Calculated properties

rhombohedral TaS₂H in R3m, #160 / LDA / lowest optical phonon frequency at Γ (imaginary shown as negative): 264.7 1/cm / relative permittivity ε_r (electronic contribution, averaged over directions): 9.803 / directionally averaged long-wavelength refractive index: 3.131
FeB-type TiSi, (001) plane strained biaxially by -0.5% / r²SCAN / lowest optical phonon frequency at Γ (imaginary shown as negative): 174.2 1/cm
tetragonal scheelite BiVO₄, (110) plane strained biaxially by -1.5% / r²SCAN / lowest optical phonon frequency at Γ (imaginary shown as negative): 61.86 1/cm / relative permittivity ε_r (electronic contribution, averaged over directions): 6.550 / directionally averaged long-wavelength refractive index: 2.559 [measured: unstrained BiVO4 (phase not stated): refractive index 2.45 (at 670 nm, mean index)]
B2 NiAl, applied [110]–[001] shear of +3% / LDA / lowest optical phonon frequency at Γ (imaginary shown as negative): 290.4 1/cm
Sc6O in P-31m, at 0.5 GPa / r²SCAN / lowest optical phonon frequency at Γ (imaginary shown as negative): 151.6 1/cm
tetragonal LaSc₂Zn in P4mm, #99 / HSE / lowest optical phonon frequency at Γ (imaginary shown as negative): 82.59 1/cm
trigonal CsAgHfF₆ in P312, #149 / GGA-PBEsol / lowest optical phonon frequency at Γ (imaginary shown as negative): 28.51 1/cm
cubic MgZn₃Se₄ in P-43m, #215 / r²SCAN (remark: doubtful: two programs disagree under PBEsol) / lowest optical phonon frequency at Γ (imaginary shown as negative): 70.93 1/cm
tetragonal WSi in P4/nmm, #129, +2% strain along [100], no Poisson relaxation / PET-OMAD-S (machine-learned potential) / lowest optical phonon frequency at Γ (imaginary shown as negative): 156.9 1/cm
tetragonal NbSbP₂O₁₀ in P4mm, #99, (001) plane strained biaxially by +0.8% / r²SCAN / lowest optical phonon frequency at Γ (imaginary shown as negative): -62.47 1/cm / relative permittivity ε_r (electronic contribution, averaged over directions): 3.722 / directionally averaged long-wavelength refractive index: 1.929 / birefringence n_∥ − n_⊥ relative to the optic axis: 0.013
SnPb2SiO8 in Immm / PET-OMAD-S (machine-learned potential) / lowest optical phonon frequency at Γ (imaginary shown as negative): 47.59 1/cm
CsKSbH in P3m1 / BEEF-vdW / lowest optical phonon frequency at Γ (imaginary shown as negative): 24.95 1/cm
rhombohedral PdCuO₂ in R-3m, #166 / LDA / lowest optical phonon frequency at Γ (imaginary shown as negative): 153.0 1/cm
cubic Fr₂AgAsCl₆ in Fm-3m, #225, (001) plane strained biaxially by -2.4% / r²SCAN / lowest optical phonon frequency at Γ (imaginary shown as negative): 33.54 1/cm / relative permittivity ε_r (electronic contribution, averaged over directions): 4.623 / directionally averaged long-wavelength refractive index: 2.150 / birefringence n_∥ − n_⊥ relative to the optic axis: -0.097
orthorhombic ZrRhNiCu in Pmmm, #47, +4.5% [001] uniaxial strain / PET-OMAD-S (machine-learned potential) / lowest optical phonon frequency at Γ (imaginary shown as negative): 130.5 1/cm
rhombohedral GeSc₂Te₄ in R-3m, #166, (0001) plane strained biaxially by +1.5% / LDA / lowest optical phonon frequency at Γ (imaginary shown as negative): 46.19 1/cm